Computed values

formula  symmetry  system  method  result
RuRhCoAl3  Amm2  (010) face, slab thickness = 4.1 Å  r²SCAN  density of states within about 0.2 eV of the Fermi level 0.877 states/eV per atom
Al2In3GaN6  Cm  -  PET-MAD-S 1.6 (machine-learned potential)  shear modulus (Hill average) 85.46 GPa; Young's modulus (Hill average) 219.6 GPa; highest zone-centre vibration of the computed cell 705.6 cm⁻¹; energy of mixing from Al5GaN6 and In5GaN6 in the P31m structure 21.62 meV/atom; Poisson's ratio (Hill average) 0.285; Vickers hardness (empirical estimate) 12.90 GPa
Cu2InGaSe4  I-4  substitutional silicon impurity at the gallium site, 1 out of 4  PBE  lattice constant a 5.778 Å; lattice constant c 11.56 Å; mean distance from the doped site to its 4 nearest neighbours 2.450 Å; change in volume per atom 0.170 %
MoPt  Pmma  -  MACE-MPA-0 (machine-learned potential)  volume 15.2 Å³/atom
ordered GaSe0.25S0.75  Pm  neutral interstitial gallium, supercell of 32 atoms  r²SCAN  net spin moment of the cell 1 μB; largest spin moment on one atom 0.161 μB
Ta2Cr3NbC6  Pmmm  -  LDA  density of states within about 0.4 eV of the Fermi level 0.626 states/eV per atom; spin polarisation near the Fermi level 38.69 %; largest spin moment on one atom 1.667 μB
CrPtSe4  -  ultrathin sheet  r²SCAN  magnetic moment 0.42 μB/atom
TaNbWSe4S2  -  neutral Se vacancy (site 2 of 4) in a sheet, 27-atom cell  PBEsol  height between the outermost atoms 3.573 Å; mean outward shift of the defect site's first shell of neighbours 0.137 Å; largest shift of a host atom 0.337 Å